DFT results

Calculations on an atomically thin sheet of Ni2PTe2 (space group P63/mmc, #194) (1-layer-thick film) with r²SCAN+D3(BJ) yield an electronic density of states near the Fermi level (within about 0.2 eV) of 0.480 states/eV per atom.

Calculations on the (11-20) surface of TiNiAl2 (space group P3m1) (7.0 Å film) with BEEF-vdW yield an electronic density of states near the Fermi level (within about 0.2 eV) of 0.808 states/eV per atom.

With DFT-PBEsol, we obtain for TaRuSi(010) surface (space group Pnma, #62) (5.8 Å thick) an electronic density of states near the Fermi level (within about 0.2 eV) of 0.934 states/eV per atom.

Calculations on Hf3Ir3GaGe2(10-10) surface (space group P-62m, #189) (11.3 Å thick) with DFT (r2SCAN) yield an electronic density of states near the Fermi level (within about 0.2 eV) of 0.558 states/eV per atom.